Calculations on trinickel bis(arsenate) [Cmce, No. 64] with r2SCAN+U yield a bulk modulus B of 151 GPa.
With r2SCAN+rVV10, we obtain for C4H4BrN2O3Rb [P21/c, No. 14] a per-atom electron population of the occupied N(2p) states of 3.9, an occupied N 2p band centre relative to the VBM of -6.49 eV, a per-atom electron population of the occupied H(1s) states of 0.6, an occupied H 1s band centre relative to the VBM of -6.64 eV, a per-atom electron population of the occupied Br(4p) states of 5.7 and an occupied Br 4p band centre relative to the VBM of -0.36 eV.
With r2SCAN, we obtain for Sr2Au [Pnnm, No. 58] a closest Sr–Au contact distance of 3.12 Å.
With r2SCAN, we obtain for Ta6CoRu5 [C2/m, No. 12] a second-order elastic constant C44 of 83.2 GPa, a second-order elastic constant C55 of 73.4 GPa, a second-order elastic constant C66 of 104 GPa, a second-order elastic constant C15 of -20.9 GPa, a second-order elastic constant C25 of 10.7 GPa and a second-order elastic constant C35 of 7.0 GPa.
Calculations on HgCdOSe [Pca21] with HSE06 yield a calculated E_gap of 0.2 eV.
With r2SCAN+rVV10 shifted to the HSE06 gap, we obtain for Tl4ThTe4 [C2/m, No. 12] a refractive index for 589 nm light polarised parallel to the b-axis of 4.14, a refractive index at 589 nm for light polarized at 6° to a of 4.21 and a RI at 589 nm (close to the ab-plane normal) of 4.29.
Calculations on NiRhSn2 [P-3m1, No. 164] with r2SCAN yield an imaginary part of the interband dielectric function at 3 eV of 8.7 and an imaginary part of the interband dielectric function at 5 eV of 8.9.
Calculations on Rb2NaYbF6 [R-3, No. 148] with r2SCAN yield a per-atom electron population of the occupied Rb(4p) states of 5.9, an occupied Rb 4p band centre relative to the VBM of -8.97 eV, a per-atom electron population of the occupied Yb(5d) states of 1.1, an occupied Yb 5d band centre relative to the VBM of -3.54 eV, a per-atom electron population of the occupied Yb(4f) states of 13 and an occupied Yb 4f band centre relative to the VBM of -1.08 eV.
Calculations on PdPtZn6 [P4/mmm, No. 123] with r2SCAN yield a second-order elastic constant C11 of 169 GPa, a second-order elastic constant C12 of 120 GPa, a second-order elastic constant C13 of 128 GPa, a second-order elastic constant C33 of 165 GPa, a second-order elastic constant C44 of 70.1 GPa and a second-order elastic constant C66 of 64.5 GPa.
With r2SCAN+U shifted to the HSE06 gap, we obtain for RbKMnF6 [F-43m, No. 216] a zero-frequency electronic refractive index of 1.52, a clamped-ion dielectric permittivity ε(∞) of 2.30, a 589 nm refractive index of 1.53, an Abbe number Vd of 45, a lowest photon energy with direct absorption coefficient α_dir ≥ 1 μm⁻¹ of 5.95 eV and a calculated absorption onset energy minus bandgap of 0.24 eV.
Calculations on Y2CoNiAl4 [Amm2, No. 38] with r2SCAN yield a per-atom electron population of the occupied Y(4d) states of 2.1, a mean energy of the filled yttrium 4d states measured from the Fermi level of -2.12 eV, a per-atom electron population of the occupied Co(3d) states of 8.0, a mean energy of the filled cobalt 3d states measured from the Fermi level of -1.40 eV, a per-atom electron population of the occupied Ni(3d) states of 8.9 and a mean energy of the filled nickel 3d states measured from the Fermi level of -2.12 eV.
Calculations on CaAg2Au4Al [R-3m, No. 166] with r2SCAN yield a second-order elastic constant C11 of 145 GPa, a second-order elastic constant C12 of 90.8 GPa, a second-order elastic constant C13 of 64.8 GPa, a second-order elastic constant C33 of 155 GPa, a second-order elastic constant C44 of 1.4 GPa and a second-order elastic constant C14 of -3.7 GPa.
Calculations on PdPt3Ge2 [Pmc21, No. 26] with r2SCAN yield a Drude plasma energy ħΩ_p of 3.83 eV, a root-mean-square Fermi velocity of 7.16 ×10⁵ m/s, a λ × ρ0 of 24.7 ×10⁻¹⁶ Ω m², a lowest plasma frequency ωp of 2.82 eV, a Drude plasma energy (maximum over directions) of 4.49 eV and a figure of merit ρλ along the optimal transport axis of 18.2 ×10⁻¹⁶ Ω m².
With r2SCAN, we obtain for NbVFe [Amm2, No. 38] a bulk modulus B of 178 GPa.
Calculations on VMoPd3 [C2/m, No. 12] with r2SCAN yield a per-atom electron population of the occupied V(3d) states of 3.7, a mean energy of the filled vanadium 3d states measured from the Fermi level of -1.82 eV, a per-atom electron population of the occupied Mo(4d) states of 5.2, a mean energy of the filled molybdenum 4d states measured from the Fermi level of -2.63 eV, a per-atom electron population of the occupied Pd(4d) states of 9.2 and a mean energy of the filled palladium 4d states measured from the Fermi level of -3.50 eV.
Calculations on Ca5Cr3O12Cl [P63, No. 173] with r2SCAN+U yield a closest Cr–O contact distance of 1.67 Å, a closest Ca–O contact distance of 2.29 Å and a closest Ca–Cl contact distance of 2.76 Å.
With r2SCAN, we obtain for ThTcAsN [P4/nmm, No. 129] a Drude plasma energy ħΩ_p of 2.84 eV, a root-mean-square Fermi velocity of 4.47 ×10⁵ m/s, a λ × ρ0 of 28.9 ×10⁻¹⁶ Ω m², a lowest plasma frequency ωp of 0.44 eV, a Drude plasma energy (maximum over directions) of 3.46 eV and a figure of merit ρλ along the optimal transport axis of 19.4 ×10⁻¹⁶ Ω m².
Calculations on NiCl2·4H2O [P21/c] with HSE06 yield a calculated E_gap of 5.6 eV.
Calculations on Rb3Ce2PuS6 [C2/m] with r2SCAN+rVV10 shifted to the HSE06 gap yield a zero-frequency electronic refractive index of 2.02, a clamped-ion dielectric permittivity ε(∞) of 4.06, a 589 nm refractive index of 2.08, a long-wavelength refractive-index anisotropy of 0.130, an optical birefringence at 589 nm of 0.162 and an Abbe number Vd of 18.
Calculations on Pd12CuBi3 [P4/mmm, No. 123] with r2SCAN yield a ⟨V_Bader⟩(Pd) of 16.3 Å3, a ⟨V_Bader⟩(Cu) of 11.8 Å3 and a ⟨V_Bader⟩(Bi) of 18.5 Å3.
With r2SCAN+rVV10, we obtain for K3NpPu3Te8 [R-3m, No. 166] a volume of 39 Å^3/atom.
With r2SCAN+rVV10, we obtain for LaZrTe3 [C2/m, No. 12] a mean Bader effective charge QB of La of 1.64 e, a mean Bader effective charge QB of Zr of 1.60 e and a mean Bader effective charge QB of Te of -1.08 e.
Calculations on YCo2Al5 [Immm, No. 71] with r2SCAN yield a ⟨V_Bader⟩(Y) of 16.5 Å3, a ⟨V_Bader⟩(Co) of 30.4 Å3 and a ⟨V_Bader⟩(Al) of 10.3 Å3.
Calculations on Zr5MoRh4 [P4/mmm] with r2SCAN yield a bulk modulus B of 170 GPa.
With r2SCAN, we obtain for Mg4Pd7Si6 [Im-3m, No. 229] a 450 nm reflectance of 58 %, a 550 nm reflectance of 66 %, a 633 nm reflectance of 67 % and a 650 nm reflectance of 66 %.
With r2SCAN, we obtain for Mn6Ge2P [P-62m] a second-order elastic constant C11 of 265 GPa, a second-order elastic constant C12 of 94.2 GPa, a second-order elastic constant C13 of 105 GPa, a second-order elastic constant C33 of 190 GPa and a second-order elastic constant C44 of 101 GPa.
With r2SCAN, we obtain for YAuOSe [P21, No. 4] an average electron effective mass of 1.10 m_0.
Calculations on TiCr3Ga2C2 [P3m1, No. 156] with r2SCAN yield a mean Bader effective charge QB of Ti of 1.47 e, a mean Bader effective charge QB of Cr of 1.04 e, a mean Bader effective charge QB of Ga of -0.60 e and a mean Bader effective charge QB of C of -1.70 e.
With r2SCAN+rVV10, we obtain for Cs3Ce2BiTe6 [C2/m, No. 12] a calculated minimum direct energy gap of 1.02 eV and a calculated Eg^SOC of 0.86 eV.
With r2SCAN, we obtain for Ca3Rh4P4 [Immm, No. 71] a bare Drude plasma energy of 2.90 eV, a lowest bare plasma energy over all polarisations of 2.39 eV, a lowest-energy plasmon of 17.91 eV, a localized surface plasmon resonance quality factor −ε1/ε2 at 633 nm of 0.13, a total solar absorptance of an opaque surface of 47 % and a luminous transmittance of a 10 nm thick film of 34 %.
With r2SCAN, we obtain for V3Al [P4/mmm, No. 123] a real part ε1 of the complex permittivity for 633 nm light of 5.2 and an optical dielectric constant (imaginary part, 633 nm) of 27.
Calculations on Cs3Cr2SnCl9 [C2] with HSE06 yield a magnitude of the largest Cr magnetic moment within atomic spheres of 3.45 μ_B.